According to r2SCAN+U, CoTeO<sub>4</sub> (P2<sub>1</sub>/c, no. 14) has a largest atom-resolved magnetic moment of 2.62 μ_B, a net magnetization of 0.00 T and an E(lowest non-FM order) − E(FM) of -12 meV per magnetic atom.

At the r2SCAN+rVV10 level, Mo<sub>10</sub>P<sub>7</sub> (P-6, no. 174) (spin-unpolarized) shows a calculated energy gap of 0.00 eV.